Formula; Case; Theory; Remark; Result
interstitial H near the interface of amorphous La2O3 on amorphous SiO2; 4.0 Å into the amorphous La2O3 from interface 1, bonded to 1 O at charge +2, bonded to 2 La at charge -1; HISS; "one site in one model; not converged with the cell's size; its depth differs with its charge; the same calculation in HSE06 missed its lab check"; transition level above valence band of amorphous La2O3 (+2/+1) 1.11 eV
V_O defect in the interface region of a-La₂O₃ on a-HfO₂; at a depth of 0.4 Å in amorphous La₂O₃ from interface 2, with 1 Hf and 3 La nearest neighbors; HISS; "one site in one model; the glass itself may hold the carrier; the same calculation in HSE06 missed its lab check"; transition level above valence band of amorphous La2O3 (+1/0) 4.36 eV